Calculated properties

When ordered Rb1.5Na0.5S (Ibam) is calculated with r2SCAN+rVV10, the minimum sodium–sulfur bond distance d_min is 2.84 Å and the minimum rubidium–sulfur bond distance d_min is 3.22 Å.
When La2AuGa4Al3 (P-4m2) is calculated with DFT-r2SCAN, the cell volume per atom is 20.5 Å³/atom.
We ran DFT-r2SCAN on Y3Mg3RhCuAg (P-6) and found that its shear elastic modulus is 20.6 GPa, its elastic modulus is 55.9 GPa, its Poisson ratio is 0.36, its calculated density is 5.18 g/cm³, its K is 64.9 GPa and its universal anisotropic index is 0.87.
We ran r2SCAN + spin-orbit coupling on LiInW2O8 (C2/c) and found that its r2SCAN-calculated gap including spin-orbit effects is 3.57 eV.
When Fe2NbSi (Fm-3m) is calculated with DFT-r2SCAN, the minimum iron–niobium bond distance d_min is 2.53 Å and the minimum iron–silicon bond distance d_min is 2.53 Å.
When GaTiSnCl6 (C2) is calculated with DFT-HSE06, the calculated band-gap energy is 2.42 eV.
When TiRhGe (P-62m) is calculated with DFT-r2SCAN, the Ge 4p orbital occupancy per atom is 3.1 and the occupied Ge 4p band center relative to the Fermi level is -3.84 eV.
When BaCaZnBi2 (Cmc2_1) is calculated with r2SCAN+rVV10, the hydrostatic pressure coefficient of the energy gap is -60.2 meV/GPa, the calculated hydrostatic deformation potential of the gap (dE_g/dlnV) is 2.16 eV and the K is 35.9 GPa.
When Na3LiFeH6 (R-3m) is calculated with DFT-r2SCAN, the E_f is -0.26 eV/atom.
When FeCoGa2 (P4/mmm) is calculated with DFT-r2SCAN, the cell volume per atom is 12.2 Å³/atom.
We ran DFT-r2SCAN on Nb6Zn7 (R-3m) and found that its cell volume per atom is 15.4 Å³/atom.
When YSc3C2Te2 (P3m1) is calculated with DFT-r2SCAN, the bare Drude plasma energy is 2.31 eV, the smallest principal Drude plasma energy ħω_p is 1.15 eV, the lowest volume plasmon energy E_p is 0.72 eV, the width of the transparency window above the plasmon is 0.00 eV, the absorptance averaged over the solar spectrum in the opaque limit is 62 % and the visible light transmittance of a 10 nm film is 36 %.
We ran r2SCAN+U on InCrWO6 (P-31c) and found that its shear elastic modulus is 85.2 GPa, its elastic modulus is 221 GPa, its Poisson ratio is 0.30, its calculated density is 7.25 g/cm³, its K is 179 GPa and its universal anisotropic index is 0.20.
We ran DFT-r2SCAN on TaPt6Zn (P4/mmm) and found that its reflectance (λ = 450 nm) is 66 %, its reflectance (λ = 550 nm) is 58 %, its reflectance (λ = 633 nm) is 56 % and its reflectance (λ = 650 nm) is 56 %.
We ran r2SCAN + spin-orbit coupling on BSeF (Pm) and found that its VB spin splitting is 11 meV, its linear-in-k valence-band spin-splitting parameter is 0.40 eV Å and its conduction-electron spin splitting is 0.00 meV.
When PbCuCmSe3 (Cmcm) is calculated with r2SCAN+rVV10 shifted to the HSE06 gap, the calculated E_onset − E_g is 0.15 eV, the direct absorption edge (α = 10 μm⁻¹) is 2.56 eV, the direct optical absorption coefficient α at λ = 589 nm is 0.050 per μm and the ideal solar cell efficiency η (thickness L = 0.5 μm, direct absorption) is 17.1 %.